r²SCAN+rVV10 predicts that a freestanding (010)-oriented HfO2 thin film 6 cation layers thick, cut from the ferroelectric orthorhombic Pca2_1 phase (polar axis c, with 2 H2O taken up on each face per 26 Å² cell) (remark: not checked against measurements) has a spacing between cation layers 1 and 2 (counted from the surface, mean of both faces) of 2.299 Å, a spacing between cation layers 2 and 3 (counted from the surface, mean of both faces) of 2.686 Å and a spacing between cation layers 3 and 4 (counted from the surface, mean of both faces) of 2.322 Å. r²SCAN+rVV10 predicts that a freestanding (010)-oriented ZrO2 thin film 6 cation layers thick, cut from the ferroelectric orthorhombic Pca2_1 phase (polar axis c, at +1.5% biaxial strain, bare) (remark: not checked against measurements; it may have no barrier to the lower form; only metastable) has a spacing between cation layers 1 and 2 (counted from the surface, mean of both faces) of 2.233 Å, a spacing between cation layers 2 and 3 (counted from the surface, mean of both faces) of 2.689 Å and a spacing between cation layers 3 and 4 (counted from the surface, mean of both faces) of 2.304 Å.